First-principles data

Crystal, Symmetry, experiment, Method, E_form [eV per atom]
rhombohedral yttrium monoaluminate, R-3c, "YAlO3 (perovskite, Pnma): formation enthalpy -1813.4 kJ/mol (298 K)", r2SCAN+D3(BJ)-ATM, -3.67